K₂CuTaSe₄ (013) surface [Fddd] / r2SCAN+rVV10 / γ_surf: 0.28 J m⁻²
Zn₂Sn₂As₃P (311̄) surface [C2] / r2SCAN+rVV10 (remark: may be polar) / γ_surf: 0.93 J m⁻²
Hf₂Ni₂P₃ (100) surface [C2/m], NM calculation / r²SCAN / γ_surf: 1.09 J m⁻²
Hg₄Se₃S (110) surface [P4̄m2] / r2SCAN+rVV10 (remark: perhaps lowered by a distortion) / γ_surf: 0.25 J m⁻²